Computed values

Sr3GeBr2 in Immm by r2SCAN meta-GGA -> r²SCAN energy gap without spin-orbit interaction 0.20 eV
C10H28Cl4P4Si in P-1 by r2SCAN+rVV10 -> valence-band separation Ev1 − Ev2 0.06 eV
Mg4PdAgAu2 in R-3m by r2SCAN meta-GGA -> Pd 4d electron count per atom (filled states) 9.7, occupied Pd 4d band center relative to the Fermi level -2.98 eV, Ag 4d electron count per atom (filled states) 9.9, occupied Ag 4d band center relative to the Fermi level -5.41 eV, Au 5d electron count per atom (filled states) 9.8, occupied Au 5d band center relative to the Fermi level -5.13 eV
Ba4Bi3MgO12 in Im-3m by r2SCAN meta-GGA -> ε2^inter(3 eV) 2.2, ε2^inter(5 eV) 1.9
BaGa2SiS6 in P1 by r2SCAN meta-GGA -> average atomic basin volume of barium from Bader analysis 28.4 Å^3, average atomic basin volume of gallium from Bader analysis 12.3 Å^3, average atomic basin volume of silicon from Bader analysis 5.6 Å^3, average atomic basin volume of sulfur from Bader analysis 29.0 Å^3
Sr3Rh4Si4 in Immm by r2SCAN meta-GGA -> plasma frequency 3.24 eV, root mean square (RMS) electron velocity on the Fermi surface 5.01 ×10⁵ m/s, ρ0λ product 25.5 ×10⁻¹⁶ Ω m², plasma frequency along the direction where it is lowest 1.85 eV, ωp,max 4.34 eV, figure of merit ρλ along the optimal transport axis 15.5 ×10⁻¹⁶ Ω m²
NiCuIn4 in I4/mcm by r2SCAN meta-GGA -> absorption cross section per unit volume of a small sphere in water from 400 to 700 nm 11 μm²/μm³, absorption cross section per unit volume of a small sphere in water from 700 to 1350 nm 3.6 μm²/μm³
NiB2S4O16 in C2/c by r2SCAN+U -> me* along b 2.7 m₀
C8H14O10 in P21/c by r2SCAN+rVV10 -> valence-band separation Ev1 − Ev2 0.00 eV
Ba3YPd2O9 in P63/mmc by r2SCAN meta-GGA -> magnetization 0.053 T, spin polarization at the Fermi level -80 %
LiCoAsO4 in Pnma by r2SCAN+U shifted to the HSE06 gap -> optical absorption edge at 1 μm⁻¹ (direct transitions only) 4.92 eV, calculated absorption onset energy minus bandgap 0.98 eV, optical absorption edge at 10 μm⁻¹ (direct transitions only) 5.63 eV, α_dir(589 nm) 0.00 per μm, maximum theoretical PV efficiency for a 0.5-micrometer-thick absorber (direct absorption only) 0.0 %
BaSrSn2 in Cmcm by r2SCAN meta-GGA -> ⟨q_Bader⟩(Ba) 1.16 e, ⟨q_Bader⟩(Sr) 1.34 e, ⟨q_Bader⟩(Sn) -1.25 e
Tb4HfAl15 in R-3m by r2SCAN meta-GGA -> principal EFG component Vzz at the Hf site 5.86 ×10²¹ V/m², (Vxx − Vyy)/Vzz at the Hf site 0.00, unsigned quadrupole coupling constant (QCC) of Hf 478 MHz, highest NQR transition frequency for Hf 102 MHz
MnFe14Ga in Cmmm by r2SCAN meta-GGA -> Ga 4p electron count per atom (filled states) 2.9, occupied Ga 4p band center relative to the Fermi level -3.78 eV
Na2RhF8 in C2/m by r2SCAN meta-GGA -> effective mass of conduction electrons along a direction inclined 10° to the reciprocal lattice vector a* 30 m₀, me* along b 45 m₀
BaAgAuZn in R3m by r2SCAN meta-GGA -> K0 50 GPa
RhPt2 in Immm by r2SCAN meta-GGA -> average atomic basin volume of rhodium from Bader analysis 13.5 Å^3, average atomic basin volume of platinum from Bader analysis 15.6 Å^3
VMoNi2 in P4/mmm by r2SCAN meta-GGA -> average atomic basin volume of vanadium from Bader analysis 9.6 Å^3, average atomic basin volume of molybdenum from Bader analysis 14.4 Å^3, average atomic basin volume of nickel from Bader analysis 12.4 Å^3
RaLaZnAmO5 in Fmmm by r2SCAN meta-GGA -> net magnetic moment μ 0.67 μB per atom
K2SnAs2 in Ibam by r2SCAN+rVV10 -> mh* along c 0.81 m₀, hole effective mass along b 2.4 m₀, a-axis hole mass mh,a 12 m₀
K3VF6 in C2/m by r2SCAN+U -> site-averaged V spin moment (incl. induced contributions) 2 Bohr magnetons
LiCePO in P4/nmm by r2SCAN meta-GGA -> density of states effective mass for electrons 35 m₀, effective DOS Nc (T = 300 K) 5.3e+21 cm^-3, energy difference between the first and second conduction bands 0.00 eV, mh* 0.52 m₀, m*_DOS,h 0.91 m₀, NV (300 K) 2.2e+19 cm^-3
Mg4AuIn in Pmmm by r2SCAN meta-GGA (remark: metallic, and in good metals electrons carry most of the heat) -> Pugh's ductility index (B/G) 1.76, compressional wave velocity 3.92 km/s, transverse wave speed cT 2.23 km/s, mean acoustic wave velocity 2.48 km/s, Debye temperature θD 262 K, amorphous limit of the lattice thermal conductivity 0.59 W/(m K)
Bi3GaS6 in Cmc21 by r2SCAN+rVV10 -> volume per atom 24.4 Å³ per atom